Simulation summary

- BiSbS3 [Pnma], Hf on Bi's site: the study of a defect in HSE06 (with r²SCAN+rVV10's lattice and size correction) HSE06 donor ionization energy 0.13 eV, HSE06 defect acceptor level above the VBM 1.63 eV, HSE06 depth of the defect's deepest level from the nearer band edge 0.18 eV